At the PBEsol + Boltzmann transport with a constant relaxation time level, As2CaNi2 (space group I4/mmm) (r2SCAN lattice parameters and atomic positions) (remark: the same calculation in r2SCAN missed its lab check on Hall coefficients for a constant mean free path) shows an ordinary low-field Hall coefficient RH for B ∥ a at 295 K (negative for electrons) of 1.62 ×10⁻¹⁰ m³/C, an ordinary Hall coefficient R0 in the low-field limit (T = 295 K, H ∥ c, negative for electrons) of -0.429 ×10⁻¹⁰ m³/C and an ordinary Hall coefficient R0 in the weak-field limit at 295 K, averaged over directions (negative for electron-like carriers) of 0.937 ×10⁻¹⁰ m³/C.
At the r2SCAN + Boltzmann transport with a constant relaxation time level, Heusler Cu2InTi (r2SCAN lattice parameters and atomic positions) (remark: this method missed its lab check on Hall coefficients for a constant mean free path) shows an ordinary RH (295 K, B → 0) of -2.34 ×10⁻¹⁰ m³/C.
At the PBEsol + Boltzmann transport with a constant mean free path level, Hf2Ni (space group I4/mcm) (r2SCAN lattice parameters and atomic positions) (remark: the same calculation in r2SCAN missed its lab check; a component's sign depends on the scattering that is assumed) shows an ordinary low-field Hall coefficient RH for B ∥ a at 295 K (negative for electrons) of 3.08 ×10⁻¹⁰ m³/C, an ordinary Hall coefficient R0 in the low-field limit (T = 295 K, H ∥ c, negative for electrons) of 6.08 ×10⁻¹⁰ m³/C and an ordinary Hall coefficient R0 in the weak-field limit at 295 K, averaged over directions (negative for electron-like carriers) of 4.08 ×10⁻¹⁰ m³/C.
At the PBEsol + Boltzmann transport with a constant relaxation time level, La2MgNi2 (space group P4/mbm) (r2SCAN structure) (remark: the same calculation in r2SCAN missed its lab check on Hall coefficients for a constant mean free path) shows an ordinary low-field Hall coefficient RH for B ∥ a at 295 K (negative for electrons) of -0.920 ×10⁻¹⁰ m³/C, an ordinary Hall coefficient R0 in the low-field limit (T = 295 K, H ∥ c, negative for electrons) of 1.22 ×10⁻¹⁰ m³/C and an ordinary Hall coefficient R0 in the weak-field limit at 295 K, averaged over directions (negative for electron-like carriers) of -0.207 ×10⁻¹⁰ m³/C.
According to r2SCAN with spin–orbit coupling + Boltzmann transport with a constant mean free path, B3Re7 (space group P63mc) (r2SCAN lattice parameters and atomic positions) (remark: the same calculation in r2SCAN missed its lab check; a component's sign depends on the scattering that is assumed) has an ordinary low-field Hall coefficient RH for B ∥ a at 295 K (negative for electrons) of 0.073 ×10⁻¹⁰ m³/C, an ordinary Hall coefficient R0 in the low-field limit (T = 295 K, H ∥ c, negative for electrons) of -3.13 ×10⁻¹⁰ m³/C and an ordinary Hall coefficient R0 in the weak-field limit at 295 K, averaged over directions (negative for electron-like carriers) of -0.994 ×10⁻¹⁰ m³/C.
According to PBEsol + Boltzmann transport with a constant relaxation time, Al4Ba7Ge9 (space group Fmm2) (structure optimized with r2SCAN, axes chosen so that b > a > c) (remark: the same calculation in r2SCAN missed its lab check on Hall coefficients for a constant mean free path; so anisotropic that a polycrystal's value can lie far from the mean) has an ordinary low-field Hall coefficient RH for B ∥ a at 295 K (negative for electrons) of -5.64 ×10⁻¹⁰ m³/C, an ordinary low-field Hall coefficient RH for B ∥ b at 295 K (negative for electrons) of -4.49 ×10⁻¹⁰ m³/C, an ordinary Hall coefficient R0 in the low-field limit (T = 295 K, H ∥ c, negative for electrons) of -23.8 ×10⁻¹⁰ m³/C and an ordinary Hall coefficient R0 in the weak-field limit at 295 K, averaged over directions (negative for electron-like carriers) of -11.3 ×10⁻¹⁰ m³/C.
At the PBEsol + Boltzmann transport with a constant mean free path level, Y2Rh3Ge (space group R-3m) (r2SCAN structure) (remark: the same calculation in r2SCAN missed its lab check; so anisotropic that a polycrystal's value can lie far from the mean) shows an ordinary low-field Hall coefficient RH for B ∥ a at 295 K (negative for electrons) of -1.46 ×10⁻¹⁰ m³/C, an ordinary Hall coefficient R0 in the low-field limit (T = 295 K, H ∥ c, negative for electrons) of 2.95 ×10⁻¹⁰ m³/C and an ordinary Hall coefficient R0 in the weak-field limit at 295 K, averaged over directions (negative for electron-like carriers) of 0.009 ×10⁻¹⁰ m³/C.
According to LAK + Boltzmann transport with a constant mean free path, L21 GaNbNi2 (r2SCAN lattice parameters and atomic positions) (remark: the same calculation in r2SCAN missed its lab check; the lattice has imaginary phonons at 295 K in one or more functionals) has an ordinary RH (295 K, B → 0) of 3.04 ×10⁻¹⁰ m³/C.
According to r2SCAN + Boltzmann transport with a constant relaxation time, Cu2InLu2 (space group P4/mbm) (r2SCAN lattice parameters and atomic positions) (remark: this method missed its lab check on Hall coefficients for a constant mean free path; so anisotropic that a polycrystal's value can lie far from the mean) has an ordinary low-field Hall coefficient RH for B ∥ a at 295 K (negative for electrons) of 2.47 ×10⁻¹⁰ m³/C, an ordinary Hall coefficient R0 in the low-field limit (T = 295 K, H ∥ c, negative for electrons) of 2.60 ×10⁻¹⁰ m³/C and an ordinary Hall coefficient R0 in the weak-field limit at 295 K, averaged over directions (negative for electron-like carriers) of 2.51 ×10⁻¹⁰ m³/C.
According to LAK + Boltzmann transport with a constant relaxation time, NbPtGe (space group Pnma) (r2SCAN structure, axes b < a < c) (remark: the same calculation in r2SCAN missed its lab check on Hall coefficients for a constant mean free path) has an ordinary low-field Hall coefficient RH for B ∥ a at 295 K (negative for electrons) of -4.33 ×10⁻¹⁰ m³/C, an ordinary low-field Hall coefficient RH for B ∥ b at 295 K (negative for electrons) of -7.30 ×10⁻¹⁰ m³/C, an ordinary Hall coefficient R0 in the low-field limit (T = 295 K, H ∥ c, negative for electrons) of -1.07 ×10⁻¹⁰ m³/C and an ordinary Hall coefficient R0 in the weak-field limit at 295 K, averaged over directions (negative for electron-like carriers) of -4.24 ×10⁻¹⁰ m³/C.
According to r2SCAN + Boltzmann transport with a constant mean free path, Heusler GeLiPd2 (r2SCAN lattice parameters and atomic positions) (remark: this method missed its lab check; the lattice has imaginary phonons at 295 K in one or more functionals; the bands' parts of the mean Hall coefficient nearly cancel, so unequal scattering could change even its sign) has an ordinary RH (295 K, B → 0) of 0.012 ×10⁻¹⁰ m³/C.
According to PBEsol + Boltzmann transport with a constant mean free path, B3ClLa2 (space group P-6m2) (r2SCAN lattice parameters and atomic positions) (remark: the same calculation in r2SCAN missed its lab check; the mean Hall coefficient's sign depends on the scattering that is assumed) has an ordinary low-field Hall coefficient RH for B ∥ a at 295 K (negative for electrons) of -3.08 ×10⁻¹⁰ m³/C, an ordinary Hall coefficient R0 in the low-field limit (T = 295 K, H ∥ c, negative for electrons) of 0.189 ×10⁻¹⁰ m³/C and an ordinary Hall coefficient R0 in the weak-field limit at 295 K, averaged over directions (negative for electron-like carriers) of -1.99 ×10⁻¹⁰ m³/C.
At the r2SCAN with spin–orbit coupling + Boltzmann transport with a constant relaxation time level, Ru4Al3B2 (space group P4/mmm) (r2SCAN structure) (remark: the same calculation in r2SCAN missed its lab check on Hall coefficients for a constant mean free path; the mean Hall coefficient's sign depends on the scattering that is assumed; so anisotropic that a polycrystal's value can lie far from the mean) shows an ordinary low-field Hall coefficient RH for B ∥ a at 295 K (negative for electrons) of 2.46 ×10⁻¹⁰ m³/C, an ordinary Hall coefficient R0 in the low-field limit (T = 295 K, H ∥ c, negative for electrons) of 1.93 ×10⁻¹⁰ m³/C and an ordinary Hall coefficient R0 in the weak-field limit at 295 K, averaged over directions (negative for electron-like carriers) of 2.28 ×10⁻¹⁰ m³/C.
At the r2SCAN + Boltzmann transport with a constant mean free path level, Mo3Te3Tl (space group P63/m) (r2SCAN lattice parameters and atomic positions) (remark: this method missed its lab check; without dispersion, so weakly bound layers or chains may lie too far apart; its Fermi surface is small, so slight doping could change this greatly; a component's sign depends on the scattering that is assumed; so anisotropic that a polycrystal's value can lie far from the mean; numerically unsure, as it hardly conducts in one direction) shows an ordinary low-field Hall coefficient RH for B ∥ a at 295 K (negative for electrons) of -0.568 ×10⁻¹⁰ m³/C, an ordinary Hall coefficient R0 in the low-field limit (T = 295 K, H ∥ c, negative for electrons) of -1390 ×10⁻¹⁰ m³/C and an ordinary Hall coefficient R0 in the weak-field limit at 295 K, averaged over directions (negative for electron-like carriers) of -465 ×10⁻¹⁰ m³/C.
At the LAK + Boltzmann transport with a constant relaxation time level, CoGa5Y (space group P4/mmm) (r2SCAN lattice parameters and atomic positions) (remark: the same calculation in r2SCAN missed its lab check on Hall coefficients for a constant mean free path; the mean Hall coefficient's sign depends on the scattering that is assumed) shows an ordinary low-field Hall coefficient RH for B ∥ a at 295 K (negative for electrons) of 0.253 ×10⁻¹⁰ m³/C, an ordinary Hall coefficient R0 in the low-field limit (T = 295 K, H ∥ c, negative for electrons) of -2.45 ×10⁻¹⁰ m³/C and an ordinary Hall coefficient R0 in the weak-field limit at 295 K, averaged over directions (negative for electron-like carriers) of -0.648 ×10⁻¹⁰ m³/C.
At the r2SCAN with spin–orbit coupling + Boltzmann transport with a constant mean free path level, antiperovskite CSnY3 (r2SCAN lattice parameters and atomic positions) (remark: the same calculation in r2SCAN missed its lab check) shows an ordinary RH (295 K, B → 0) of -6.97 ×10⁻¹⁰ m³/C.